First-principles data

| formula | space group | case | functional | remark | result |
|---|---|---|---|---|---|
| ordered Cd$_{0.5}$Mg$_{0.5}$SnO$_3$ | R3, #146 | +2.4% (11$\bar{2}$0) biaxial strain, out-of-plane dimension fixed | DFT-HSE06 | - | calculated energy band gap 2.91 eV |
| LaLuAl2O6 | I-42m | +3% biaxial strain in the (001) plane, other dimensions held | mBJ | doubtful | directionally averaged hole effective mass (harmonic mean) 3.140 m0 |
| BaAl2SnO6 | I-42m | - | revPBE | - | calculated lowest direct band-gap energy E$_{dir}$ 0.891 eV |
| InAlPSb | Pmm2 | +1.5% biaxial strain in the (010) plane | DFT-r2SCAN | - | longest In–X distance (X = first-shell neighbor) 2.792 Å; (010) out-of-plane strain -0.897 % |
| ordered Sc$_{0.25}$Al$_{0.25}$In$_{0.5}$N | P2/m, #10 | biaxially strained by -1% in the (001) plane | DFT-PBE | - | static dielectric constant ε$_0$ 46.7 |
| Ga$_2$AlNAs$_2$ | P3m1, #156 | - | DFT-r2SCAN | - | volume per atom 18.4 Å3/atom |
| InGaS2 | P-6m2 | - | PBE+D3(BJ) | - | C13 12.17 GPa; C33 38.03 GPa; C44 10.44 GPa; ν (Hill average) 0.254 |
| Al$_2$Se$_3$ | R3, #146 | - | PBE+D4 | - | directionally averaged hole effective mass (harmonic mean) 1.137 m0 |
| BaCl$_2$ | Pnma, #62 | biaxially strained by -3.6% in the (001) plane | DFT-PBEsol | - | E$_{strained}$ − E$_{unstrained}$ 13.14 meV/atom; avg. in-plane stress (+ = tension) -2.084 GPa |
| SiGe | P3m1 | +3% biaxial strain in the (0001) plane, other dimensions held | DFT-HSE06 | - | calculated lowest direct band-gap energy E$_{dir}$ 0.650 eV |
| LiMn6P4 | R-3m | - | DFT-PBE | - | formation energy -0.42 eV atom⁻¹ |
| In3P2Sb | F222 | - | PET-OMAD-S (machine-learned potential) | - | volume per atom 28.2 Å3/atom |